formula & system & method & remark & excess energy per atom relative to the bulk metal [eV] & average energy per atom needed to remove all atoms of the cluster from the surface to vacuum as free atoms [eV] \\
\hline
Re_4 cluster on monolayer MoS$_{2}$ & putative global minimum, unreacted with the surface & PBEsol & the same calculation in r2SCAN+rVV10 missed its lab check; rests on an intact structure that is metastable against reacting with the surface & 3.41 & 5.37 \\